[r2SCAN on HSE06 geometries] zinc-blende gallium(III) arsenide [F-43m, No. 216], gallium-site titanium (TiGa), charge -1, spin 1, about Td symmetry, nucleus: As with 3 Ga at 2.42 to 2.43 Å and 1 Ti at 2.54 Å, 2.54 Å from the atom with the most spin, mean of 4 alike: eQV_zz/h at the ⁷⁵As nucleus = -116 MHz, net unpaired spin inside the atomic Voronoi polyhedron = 0.013 electrons
[optB88-vdW//rev-vdW-DF2] reaction Rh(C2H4)2(acac)(g) + 1/2 CH3OH(g) → Rh(s) + Hacac(g) + 2 C2H4(g) + 1/2 HCHO(g), Hacac: acetylacetone (enol), acac: acetylacetonate (remark: this method missed its lab check, putting depositions too far uphill): electronic contribution to the reaction energy = 0.57 eV, Gibbs reaction energy at 200 °C, all gases at 1 bar each = -1.13 eV, Gibbs reaction energy at 300 °C, all gases at 1 bar each = -1.44 eV, Gibbs reaction energy at 400 °C, all gases at 1 bar each = -1.75 eV
[LDA + Kubo-Greenwood on PBEsol geometries] Al (aluminum) [Fm-3m, No. 225], randomly placed Sb atoms on Al sites, 2.9 per 100 lattice sites, atoms at rest, averaged over directions: residual resistivity ρ0 = 2.6 uOhm cm, ratio of residual resistivity ρ0 to defect content = 0.90 μΩ cm per % of sites
[rev-vdW-DF2//r2SCAN+rVV10] Cl-terminated Ge(111), reaction P(SiH3)3(g) + Cl* → P(SiH3)2* + SiH3Cl(g) (exchange with a surface group; the two bonds swap partners) at a surface Ge atom, 1.25 nm² cell (remark: not checked against measurements): ΔE_ads before reaction (negative if bound) = -0.31 eV, energy of the separated products relative to the separated reactants = -0.03 eV, reaction energy to the adsorbed product state, referenced to the separated reactants, before desorption = -0.24 eV, desorption energy of the gas-phase product = 0.21 eV
[r2SCAN+rVV10] hydroxylated α-Al2O3(0001), with 15.3 bridging OH per nm², band of the Al-O stretch of O bonded to two Al and Hf (mixed with the Hf-O stretch of O bonded to two Al and Hf; one mode per cell) at the reacting site before the step O-H* + O-Hf(OH)3* → (O)2Hf(OH)2* + H2O (earlier: HfCl4 binds at O-H and loses Cl as HCl, then H2O replaces the grafted group's Cl with OH, releasing HCl (three times)), 1.4 nm² cell (remark: such values missed their lab check in r2SCAN+rVV10): harmonic frequency = 785 cm-1
[r2SCAN ΔSCF on r2SCAN+rVV10 geometries] adsorbate-free Ta (110) facet, I atom (bonded to 4 Ta of the surface; one of 2 alike) of reacted SiH2I2 (split into SiH (on Ta), H (on Ta) and 2 × I (on Ta)), coverage 0.81 per nm² (remark: not checked against measurements; other products may be lower): BE(I 3d5/2) + Φ(adsorbate-free surface) − BE(I 3d5/2, I bonded to Si in SiH2I2 gas) = -1.32 eV, I 3d5/2 BE shift, initial-state part (adsorbate-free surface WF added, reference: I bonded to Si in gas-phase SiH2I2) = 1.49 eV, I 3d5/2 BE shift due to final-state effects, referenced to I bound to Si in SiH2I2 vapor (WF of the adsorbate-free surface added to the BE) = -2.81 eV
[r²SCAN] a-In-Zn-O (cation ratio In:Zn = 5:1), In atom (bonded to 7 O at 2.10 to 2.55 Å), defect-free, quenched sample 3 (remark: such values missed their lab check, which had only other elements; a learned potential made the glass): C_Q (e²qQ/h) of ¹¹⁵In = 170 MHz, electric-field-gradient (EFG) asymmetry η = 0.73
[r2SCAN+rVV10] bare Ru(0001), band of the symmetric Ru-C stretch of CH2 bonded to C and three Ru (mixed with the skeletal bend at Ru bonded to C and 9 Ru; one mode per cell) at the reacting site after the step ZnEt2 → ZnEt* + Et*, 1.0 nm² cell (remark: such values missed their lab check in r2SCAN+rVV10; the product may have lower forms): harmonic frequency = 363 cm-1, harmonic wavenumber ν̃ of the deuterated analogue (D instead of H) = 340 cm-1